Calculated properties

Crystal	Case	Method	Remark	Result
gas-phase dissociation Ge2H6⁻ → GeH3⁻ + GeH3	-	ωB97M-V//ωB97X-D3(BJ)	not checked against measurements; the ion is at best metastable	dissociation energy at 0 K 1.01 eV
[PtCl3(OH)2(H2O)]- (solvent: water)	singlet state, octahedral geometry	B3LYP-D4/C-PCM with 12 explicit outer waters	a species may have a lower form	mean bond length from Pt to Cl 2.362 Å; mean bond length from Pt to hydroxide 2.005 Å; mean bond length from Pt to water 2.077 Å; number of hydrogen bonds donated to the outer waters 3; number of hydrogen bonds accepted from the outer waters 6
bare AlN(10-10) surface	surface Al atom (bonded to 3 N, and to Cl of the adsorbate; level with the adsorbate-free surface's top heavy atom; one of 2 alike) beside intact adsorbed AlCl3, adsorbed at an areal density of 1.08/nm²	HSE06 ΔSCF on r2SCAN+rVV10 geometries	its lab check passed, but had no case like this; its calibration, in a metal, may not carry over; at best metastable, as a reacted form is lower	core-level Al 2p3/2 binding energy (from the vacuum level of the adsorbate-free surface, calibrated to one measured line) 77.92 eV
gaseous In(OiPr)2	name: diisopropoxoindium	ωB97M-V without VV10//ωB97X-D3(BJ)	-	dipole moment 2.59 D